First-principles data

Q: What does HSE06-D3(BJ)//r2SCAN+rVV10 give for the etch step (*O)3Si(CH3) + O(g) → (*O)3Si(CH2•) + OH(g) (O• taking H) on OH-covered SiO2 (101) surface (α-cristobalite model) with 4.9 (Si-O)3Si-OH groups per nm² (1.63 nm² cell) (remark: not checked against measurements)?
A: The adsorption energy before reaction (negative if bound) is -0.17 eV, the reaction energy (from the separated reactants to the separated products) is 0.02 eV, the reaction energy (from the separated reactants to the adsorbed products, before desorption) is -0.42 eV and the desorption energy of the gaseous product is 0.45 eV.

Q: What does r2SCAN-D4//ωB97X-D3(BJ) give for the gas-phase dissociative ionization e⁻ + ZnMe(NMe2) → ZnMe⁺ + NMe2 + 2 e⁻ (remark: not checked against measurements)?
A: The thermochemical threshold energy at 0 K is 10.19 eV.

Q: What does r2SCAN+rVV10 give for SiMe2Cl2 adsorbed on hydroxylated monoclinic HfO2(-111), with 2.3 terminal OH and 2.3 bridging OH per nm² (coverage 0.76 per nm², intact) (remark: not checked against measurements; partly dissociated, with a bond stretched by over 18%; at best metastable, as a reacted form is lower in r2SCAN+rVV10)?
A: The adsorption energy (negative if bound) is -1.20 eV.

Task: estimate the ωB97M-V/SMD//B3LYP-D4 result for the second intermediate in the aqueous cleavage of the Si-C bond of SiF3-CH3 (a cluster model of a low-k organosilicate) by acid hydrolysis with H3O⁺ (3 further explicit waters, etchant at 1 mol/L, associative path; at this point: adduct).
Answer: Si-C Wiberg bond order (bond to the leaving group) 0.77, intrinsic atomic orbital charge on the central Si 1.87 e and intrinsic atomic orbital charge on the leaving C -0.92 e

Task: estimate the r2SCAN result for polar orthorhombic (Pca21) HfO2 with Gd on 12.5% of the cation sites and compensating vacancies on 3.12% of the O sites ((001) film at -2% biaxial strain, one quasi-random Hf28Gd4O62 cell, single domain, axis 1 the long one and 3 along the polarization as counted from fluorite) (remark: not checked against measurements; functionals disagree widely).
Answer: piezoelectric constant e33 -0.30 C/m²

Task: estimate the r2SCAN-D4//ωB97X-D3(BJ) result for electron-attachment-induced OH loss from gas-phase TiCl(OH) giving TiCl⁻ (remark: not checked against measurements).
Answer: thermochemical threshold energy at 0 K 4.29 eV

Q: What does r2SCAN+rVV10 give for NH2 on β-Si3N4(0001) (6.0 F/nm², 6.0 NH/nm²) (coverage 0.67 per nm², intact)?
A: The shortest hydrogen bond (N-H···N, from the surface's H to the acceptor) is 2.33 Å and the largest change in N-H bond length on adsorption is 0.000 Å.

Q: What does transition-state theory on ωB97M-V//r2SCAN+rVV10 give for the reaction OH* + benzotriazole → C6H4N3* + H2O on amorphous Al2O3 with 7.2 OH/nm² (1.11 nm² cell, gas at 10 Pa) (remark: r2SCAN+rVV10 missed its lab check on sticking probabilities; a higher saddle may lie on the way; includes a surface proton's move; one patch of a glass that a learned potential made; other bonds change too; the slab has a lower form)?
A: The Arrhenius activation energy of the reaction from the adsorbed state (250 °C) is 0.51 eV and the log10 of the rate constant of the reaction from the adsorbed state in s⁻¹ (250 °C) is 7.4.

Task: estimate the r2SCAN result for a Ga atom (bonded to 4 O at 1.84 to 1.90 Å) in amorphous 2:2:1 indium-gallium-zinc oxide (defect-free, quenched sample 8) (remark: such values missed their lab check; a learned potential made the glass; the sign means little, as η is near 1).
Answer: quadrupole coupling C_Q of ⁷¹Ga 10.1 MHz and field-gradient asymmetry η 0.90

Task: estimate the HSE06 on r2SCAN geometries result for a Ga atom (neighbours O at 1.78, 1.80 and 1.86 Å; nearest metal Zn at 3.01 Å; 1.8 Å from the defect) at an O vacancy (charge +1; the missing O was bonded to 2 Ga and 1 Zn; nearest metals Ga at 1.8 Å, Ga at 1.9 Å, Zn at 2.1 Å, Ga at 3.2 Å and In at 3.5 Å) in amorphous 10:1:1 indium-gallium-zinc oxide (remark: not checked against measurements; a learned potential made the glass; it may ionize in a larger cell; this method's Ga and In couplings were 30 to 70% too small in two measured radicals; the isotropic part lacks core polarization; this form is never the stable one in HSE06).
Answer: isotropic ⁶⁹Ga hyperfine coupling 603 MHz, principal ⁶⁹Ga hyperfine value (smallest in size) 566 MHz, principal ⁶⁹Ga hyperfine value (middle in size) 567 MHz and principal ⁶⁹Ga hyperfine value (largest in size) 678 MHz

Task: estimate the HSE06 on r2SCAN geometries result for the (111) lamella of four hexagonal-stacked layers in aluminum antimonide (space group No. 216) (both faces together).
Answer: step in an electron's potential energy across the fault (going towards the cation face) 0.016 eV

Q: What does LAK on r2SCAN geometries give for an O atom (bonded to 3 Ga; 3.62 Å from the defect) at an O vacancy holding one H (charge -1; as H on metal; the missing O was bonded to 3 Ga; nearest metals Ga at 1.9 Å, Ga at 2.0 Å, Ga at 2.6 Å, Ga at 3.2 Å and Ga at 3.4 Å) in amorphous oxide of In and Ga in the atomic ratio 1:5 (remark: such values missed their lab check; a learned potential made the glass; metals trap two of the electrons, and in HSE06 such forms are almost never as stable as charge +1)?
A: The quadrupole coupling C_Q of ¹⁷O is 5.93 MHz.

Task: estimate the PBEsol ΔSCF on r2SCAN geometries result for an O atom (bonded to 2 Hf at 2.10 to 2.14 Å and 2 W at 2.17 Å; 1.5 Å into the orthorhombic Hf0.5Zr0.5O2 from the electrode's outer plane that the polarization points towards) in a stack of orthorhombic Hf0.5Zr0.5O2 sandwiched between W(001) electrodes (remark: atoms' shifts narrowly missed their lab check; one small model of the interface; the shift's zero is unsure by a few tenths of an eV).
Answer: core-level O 1s binding-energy shift (relative to the mean line 3 to 5.5 Å from the metal in the orthorhombic Hf0.5Zr0.5O2) 0.22 eV, initial-state part of the O 1s shift (relative to the mean line 3 to 5.5 Å from the metal in the orthorhombic Hf0.5Zr0.5O2) 0.70 eV and final-state (screening) part of the O 1s shift (relative to the mean line 3 to 5.5 Å from the metal in the orthorhombic Hf0.5Zr0.5O2) -0.48 eV

Task: estimate the r2SCAN result for an oxygen vacancy (V_O) in β-gallium(III) oxide (space group No. 12) (on the O site with 3 Ga neighbours at a mean 1.91 Å, net spin 1 μB at charge +1 and 0 μB at charge 0, in a metastable form at charge 0) (remark: one charge is never the lowest (negative U); the host also self-traps holes; such energies were too low in their lab check).
Answer: vertical emission energy if radiative (hole capture at charge 0) 0.63 eV and vertical photoionization energy (hole release from charge +1) 2.96 eV

Task: estimate the transition-state theory on HSE06-D3(BJ)//r2SCAN+rVV10 result for the etch step (*NH)2(*O)Si(OH) + HCl(g) → (*NH)(*O)SiCl(OH) + *NH2 (HCl breaking the Si-N back bond) on a-Si2N2O (1.7 NH2 nm⁻², 3.4 OH nm⁻², 3.4 NH nm⁻²) (at the Si that starts bonded to O at 1.62, O at 1.66, N at 1.70 and N at 1.73 Å, whose 1.73 Å bond breaks, 1.18 nm² cell) (remark: r2SCAN+rVV10 missed its lab check on barriers; a higher saddle may lie on the way; its edge-sharing tetrahedra may be unusually reactive; one patch of a glass that a learned potential made; one site of one small amorphous model; the saddle covers only a later part of the step; the surface is metastable, as it has a lower form).
Answer: log10 of the rate of crossing the barrier in s⁻¹ (from the gas at 1 Torr, per free site, 250 °C) 0.2 and log10 of the rate of crossing the barrier in s⁻¹ (from the gas at 1 Torr, per free site, 600 °C) 1.0

Task: estimate the TASK result for a Si dangling bond (backed by one Ge, one O and one Si) with As in place of the Si near the interface of HfO2/SiO2 on Si0.75Ge0.25(001) strained to Si (0.6 Å into the Si0.75Ge0.25 from interface 1, the upper (001) face of Si0.75Ge0.25 against SiO2) (remark: one site in one model; shallow levels aren't counted).
Answer: stable charge with the Fermi level at the VBM of Si0.75Ge0.25 0.00 e and stable charge with the Fermi level at the CBM of Si0.75Ge0.25 -1 e